Co in No. 194, [1-210] step (for a miscut toward (10-10)) on the (10-11) surface, (20-21) vicinal slab, no reconstruction, step height 1 layer, terrace width 8.0 Å, short first interlayer spacing on the terrace, second-lowest-energy step-edge termination (PBEsol), minimum coordination number 6 at Co, evaluated at the Co site of coordination number 8 within 2.92 Å by GGA-PBEsol -> outward displacement from the bulk position normal to the vicinal surface -0.04 angstrom, average bond length change relative to bulk -0.8 %, occupied d-band center relative to the Fermi level -2.01 eV, atomic magnetic moment 1.78 μB
(001) Cu3Sn surface in No. 59, D0_a, with b < c < a, 19.1 Å slab, 1×1 surface cell, relaxed, terminated by a cut between layers 1.51 Å apart, Sn on the outside of both faces, for the Cu atom lying 0.45 Å under the top atom by r²SCAN -> outward displacement from the ideal bulk position -0.14 angstrom, lateral displacement relative to the bulk-terminated position 0.00 angstrom, net Bader charge -0.03 e, nearest-neighbor Cu-Cu distance 2.482 angstrom